At the r²SCAN ΔSCF on r²SCAN+rVV10 geometries level, a surface Al atom (bonded to 3 O, and to Cl of the adsorbate; 0.3 Å above the adsorbate-free surface's top heavy atom; one of 3 alike) beside reacted WCl6 (split into Cl5OW (with O from the slab, on Al) and Cl (on Al)) on pristine α-Al2O3(0001) (coverage 0.73 per nm²) (remark: its lab check passed, but had no case like this; other products may be lower) shows a binding energy offset of the aluminum 2p3/2 photoemission peak from the substrate's own peak of -0.09 eV, an initial-state part of BE(Al 2p3/2) − BE(substrate Al 2p3/2) of -0.26 eV and a final-state contribution to the Al 2p3/2 core-level shift relative to the substrate peak of 0.17 eV.
According to PBEsol ΔSCF on r²SCAN+rVV10 geometries, an Al atom (bonded to C and Cl, and to 3 Co of the surface) of intact adsorbed AlMe2Cl on clean Co(0001) (coverage 1.19 per nm²) (remark: not checked against measurements; partly dissociated, with a bond stretched by over 18%; at best metastable, as a reacted form is lower) has a ΔBE(Al 2p3/2) vs. Al bonded to 2 C and Cl in AlMe2Cl(g) (adsorbate-free surface work function added) of -2.18 eV.
According to HSE06 ΔSCF on r²SCAN+rVV10 geometries, an Al atom (in CH3AlCl; bonded to C and Cl, and to 2 N and Ga of the surface) of reacted AlMe2Cl (split into CH3AlCl (on Ga and N) and CH3 (on Ga)) on pristine GaN(10-10) (coverage 1.01 per nm²) (remark: not checked against measurements; other products may be lower) has an Al 2p3/2 CLS (reference: Al bonded to 2 C and Cl in AlMe2Cl gas) of -1.63 eV.
According to PBEsol ΔSCF on r²SCAN+rVV10 geometries, an Al atom (bonded to 2 C, and to N of the surface) of intact adsorbed AlEt3 on pristine AlN(10-10) (coverage 1.08 per nm²) (remark: its lab check passed, but had no case like this; partly dissociated, with a bond stretched by over 18%; at best metastable, as a reacted form is lower) has a binding energy offset of the aluminum 2p3/2 photoemission peak from the substrate's own peak of 0.59 eV.
At the RPBE ΔSCF on r²SCAN+rVV10 geometries level, a surface Al atom (bonded to 6 Ru and 2 Al, and to Ru of the adsorbate; 0.1 Å below the adsorbate-free surface's top heavy atom; one of 2 alike) beside intact adsorbed RuCp2 on pristine RuAl(110) (coverage 1.00 per nm²) (remark: its lab check passed, but had no case like this; partly dissociated, with a bond stretched by over 18%; at best metastable, as a reacted form is lower) shows a binding energy offset of the aluminum 2p3/2 photoemission peak from the substrate's own peak of 0.11 eV.